First-principles data

DFT-r2SCAN run on amorphous In-Zn oxide (In:Zn = 2:1), O atom (bonded to 3 In and 1 Zn; 2.33 Å from the defect) at an O vacancy (charge +2; the missing O was bonded to 3 In and 1 Zn; nearest metals Zn at 1.9 Å, In at 2.3 Å, In at 2.6 Å, In at 2.7 Å and In at 3.2 Å) (remark: not checked against measurements; a learned potential made the glass; without the cell's charged background, about 0.2 eV higher per unit of positive charge; with the core hole its sign may differ) finished: initial-state oxygen 1s core-electron binding energy minus its mean value in the film without defects = 0.48 eV, initial-state ΔBE(O 1s) vs. the same atom without the defect = 0.40 eV
DFT (LDA) run on wurtzite AlN co-doped with Ca (8.33% of cation sites) and Zr (8.33% of cation sites), (0001) film at -3% biaxial strain, one quasi-random Al40Ca4Zr4N48 cell, single domain (remark: not checked against measurements) finished: piezoelectric constant e33 = 1.19 C m⁻², piezoelectric constant e31 = -0.81 C m⁻², piezoelectric constant e15 = -0.66 C m⁻², piezoelectric modulus e31,f of a laterally clamped film = -1.25 C m⁻²
DFT-r2SCAN run on diamond cubic Si in Fd3̄m, No. 227, tellurium–vacancy pair, net spin 1 μB at charge -1 and 0 μB at charge -2 (remark: it has rearranged away from the named sites; one vibration describes it poorly; such values missed their lab check) finished: Huang–Rhys factor on the q = -1 potential energy surface, starting from the q = -2 structure = 21, ħΩ (charge -1, -1/-2 configuration coordinate) = 7 meV, Huang–Rhys factor on the q = -2 potential energy surface, starting from the q = -1 structure = 42, ħΩ (charge -2, -1/-2 configuration coordinate) = 7 meV
ωB97M-V//r2SCAN+rVV10 run on bulk NiCl2 in R-3m, etch reaction NiCl2(s) + iPrOH(g) → NiCl(OiPr)(g) + HCl(g) (remark: only r2SCAN+rVV10 has a lab check's verdict) finished: ΔE_rxn per atom removed (overall reaction) = 3.31 eV